With transition-state theory on HSE06-D3(BJ) on r2SCAN+rVV10 geometries, we obtain for one H2O molecule on free-standing graphene with a six-atom hole (one ring) whose 6 rim atoms each carry one H (remark: not checked against measurements; rough, by a factor of ten or more; no tunnelling) a decadic logarithm of the sheet penetration rate (s⁻¹ per opening, from free gas at 1 bar, 25 °C) of -14.8 and a decadic logarithm of the sheet penetration rate (s⁻¹ per opening, from free gas at 1 bar, 400 °C) of -3.8. With transition-state theory on RPBE-D3(0) on r2SCAN+rVV10 geometries, we obtain for one HCl molecule on free-standing monolayer h-BN with a ten-atom hole (two fused rings) whose 8 rim atoms each carry one H (the relaxed defect's two sides differ, and one is called the upper) (remark: not checked against measurements; rough, by a factor of ten or more; no tunnelling) a decadic logarithm of the sheet penetration rate (s⁻¹ per opening, from free gas at 1 bar, 25 °C) of 6.0 and a decadic logarithm of the sheet penetration rate (s⁻¹ per opening, from free gas at 1 bar, 400 °C) of 5.9.